First-principles data

transition-state theory on rev-vdW-DF2//r2SCAN+rVV10 (no better than guessing on published processes) predicts that the initial uptake of Mo(CO)6 after the inhibitor butanal (100 Pa; a full layer wherever it stays) on clean Mo(110) vs. a-Si3N4, σ(NH2) = 4.3 nm⁻², σ(NH) = 4.3 nm⁻² (precursor partial pressure 10 Pa) (remark: this method missed its lab check on sticking probabilities; first steps on ideal surfaces, not a film's selectivity; one patch of a glass that a learned potential made; the slab has a lower form; this approach missed its lab check on selectivity; uptake on Mo(110) may be too low) has a log10 uptake rate on Mo(110) minus log10 uptake rate on Si3N4 at 150 °C of -38.5, a log10 uptake rate on Mo(110) minus log10 uptake rate on Si3N4 at 250 °C of -31.7 and a log10 uptake rate on Mo(110) minus log10 uptake rate on Si3N4 at 350 °C of -27.2.